silicon (Si), (Sb_Si–S_Si) defect complex, charge 0, spin 1/2, about C3v symmetry, nucleus: S with 3 Si at 2.31 Å, part of the defect, 2.31 Å from the atom with the most spin by HSE06 (remark: the cell is far too small for this state) → quadrupole coupling eQVzz/h of ³³S 28.3 MHz, field-gradient asymmetry η 0.00, net spin on the atom (in its Voronoi cell) 0.031 electrons, net s spin on the atom (in its PAW sphere) 0.025 electrons, net p spin on the atom (in its PAW sphere) -0.004 electrons, net d spin on the atom (in its PAW sphere) 0.003 electrons